{"formula": "HfSiC2", "sg": "P3m1", "xc": "SevenNet-0 (machine-learned potential)", "volume [Å³/atom]": 13.0}
{"formula": "SnNb3C2Ge2", "sg": "P3m1", "xc": "PET-OMAD-S (machine-learned potential)", "energy of formation [eV/atom]": 0.41}
{"formula": "K5Sr2Sb3", "sg": "I4/mmm", "xc": "MACE-MPA-0 (machine-learned potential)", "energy of formation [eV/atom]": -0.60}
{"formula": "double perovskite Sr2CoReO6", "xc": "PBE", "remark": "not the ground state", "net moment [μB/atom]": 0.20}